Computed values

Within PBEsol+DMFT, BaSrLa2Ti4O12 (I4/mmm) is found to have a largest lasting moment of a d shell in the paramagnet of 0.176 μB, a largest instantaneous moment of a d shell of 1.262 μB and a mass enhancement of the quasiparticles of 1.373.
Within PBEsol+DMFT, MoNi4 (C2/m) is found to have a largest lasting moment of a d shell in the paramagnet of 0.339 μB, a largest instantaneous moment of a d shell of 1.746 μB and a mass enhancement of the quasiparticles of 2.077.